Calculated properties

## indium gallium aluminum nitride In2Ga2AlN5 (I-4m2, no. 119)
GW (G₀W₀@PBE) results
calculated widest DOS gap near the Fermi level E_F: 1.312 eV
calculated energy separation between the highest filled and lowest empty states: 1.312 eV

## Hf5Mn4Ga intermetallic (P4/mmm, no. 123)
HSE results
calculated band gap E_g: 0.0 eV